DFT results

Ca₂Cu₃O₅ (calcium copper oxide) (Cmmm) was studied in HSE06, where its computed energy band gap equals 2.8 eV.